Simulation summary

Within r²SCAN, rhombohedral AlAsGaP [#160] (1 + 1 superlattice) (remark: doubtful: it includes the strain energy of another functional's geometry) is found to have an E$_{form}$ of -0.57 eV atom⁻¹. Within PBE, tetragonal AgNiPdSn [#129] (1 + 1 superlattice) (remark: doubtful: it includes the strain energy of another functional's geometry) is found to have an E$_{form}$ of -0.18 eV atom⁻¹. SnGeSi4 [Pmma] (2 + 2 superlattice) was studied in PBEsol, where its E$_{form}$ equals 0.09 eV atom⁻¹. orthorhombic Al$_{2}$As$_{2}$In$_{2}$PSb [#25] (1 + 1 superlattice) was studied in LDA (remark: doubtful: it includes the strain energy of another functional's geometry), where its E$_{form}$ equals -0.25 eV atom⁻¹. Within SevenNet-l3i5 (machine-learned potential), SnSi2GeO8 [P-4m2] (2 + 2 superlattice) is found to have an E$_{form}$ of -2.05 eV atom⁻¹. ScInB2N4 [P3m1] (1 + 1 superlattice) was studied in PET-OMAD-S (machine-learned potential), where its E$_{form}$ equals -0.38 eV atom⁻¹. tetragonal AlIrMo$_{6}$ [#115] (2 + 2 superlattice) was studied in PET-MAD-S 1.6 (machine-learned potential), where its E$_{form}$ equals -0.18 eV atom⁻¹. Within SevenNet-0 (machine-learned potential), rhombohedral AlGaInO$_{6}$Sc [#146] (2 + 2 superlattice) is found to have an E$_{form}$ of -2.47 eV atom⁻¹. Within SevenNet-l3i5 (machine-learned potential), orthorhombic As$_{4}$In$_{6}$NP [#25] (1 + 1 superlattice) is found to have an E$_{form}$ of -0.12 eV atom⁻¹. Ti2CoRuPt2Cu2 [Pmmm] (1 + 1 superlattice) was studied in PBEsol, where its E$_{form}$ equals -0.50 eV atom⁻¹. Within PBEsol, trigonal FeLi$_{4}$O$_{4}$Zn [#164] (1 + 1 superlattice) (remark: doubtful) is found to have an E$_{form}$ of -1.59 eV atom⁻¹. Within MACE-MPA-0 (machine-learned potential), orthorhombic CCr$_{2}$N$_{3}$Ti$_{2}$ [#35] (2 + 2 superlattice) is found to have an E$_{form}$ of -0.98 eV atom⁻¹. Within PBE, monoclinic CoFe$_{2}$Ni$_{2}$ [#8] is found to have an E$_{form}$ of 0.00 eV atom⁻¹. Within PET-MAD-S 1.6 (machine-learned potential), orthorhombic Ir$_{2}$RuW [#25] is found to have an E$_{form}$ of -0.25 eV atom⁻¹. Within LDA, orthorhombic BrClLi$_{2}$ [#26] is found to have an E$_{form}$ of -1.96 eV atom⁻¹. Within WC, hexagonal GaO$_{3}$Sc [#194] is found to have an E$_{form}$ of -2.75 eV atom⁻¹.